First-principles data

formula	space group	theory	result
NiS₄Zr₂	No. 227	r²SCAN	plasma frequency 1.11 eV; rms Fermi velocity 2.16 ×10⁵ m/s; resistivity times mean free path 91.9 ×10⁻¹⁶ Ω m²
Y3GeN	Cmcm	r²SCAN	quadrupole coupling size (N) 0.335 MHz; highest NQR line (N) 0.327 MHz
Au₂Pd₂Zn₅	No. 2	r²SCAN	volume 14.9 Å³ per atom
CaIn₂O₆Ti	No. 146	HSE06	calculated band gap 4.31 eV